First-principles data

## Sn at the hcp Ru Σ13 (31-40)[0001] symmetric tilt boundary, Ru substitutional site, 2.2 Å off the boundary plane, 1 solute/0.83 nm²
DFT (r2SCAN) results
remark: this method missed its lab check
segregation energy from a substitutional site in bulk Ru (negative if bound): -0.62 eV

## silicon at the coincidence-lattice interface between the (0001) face of Ru and the (001) face of TiN, solute at the most open of the Ru sites, 1.01 nm² of interface per solute, matching 16:11 surface unit cells, rotated 4.3°, TiN at 3.1% and -0.2% strain
DFT (r2SCAN) results
remark: not checked against measurements; an idealized interface, with no sites tried inside the TiN
segregation energy from a substitutional site in bulk Ru (negative if bound): -0.32 eV

## Sn at the coincidence boundary between Ru (0001) and WC-prototype TaN (0001) terminated by Ta, solute at the most open of the Ru sites, 1.01 nm² of interface per solute, matching 16:13 surface unit cells, rotated 13.9°, TaN at 2.2% and 2.2% strain
DFT (r2SCAN) results
remark: not checked against measurements; an idealized interface, with no sites tried inside the TaN
segregation energy from a substitutional site in bulk Ru (negative if bound): -0.46 eV

## Pt solute at the Ru(0001)∥bcc-Ta(110) CSL interface, solute coverage 1 atom per 0.76 nm², 6:5 coincidence cell, 19.5° rotation, Ta strained 0.2% and -1.8%
DFT (PBEsol) results
remark: not checked against measurements; an idealized interface, with no sites tried inside the Ta
segregation energy from a substitutional site in bulk Ru (negative if bound) (most stable site): -0.48 eV

## interfacial Mn at coincident Ru(0001)/w-AlN(000-1) (N-terminated), solute replacing Ru, d = 1.0 Å from the interface plane, solute density 1/0.76 nm⁻², coincidence cell 4:3, twist 30°, ε(AlN) = 0.5%, 0.5%
DFT (r2SCAN) results
remark: not checked against measurements; an idealized interface, with no sites tried inside the AlN
segregation energy from a substitutional site in bulk Ru (negative if bound): -0.63 eV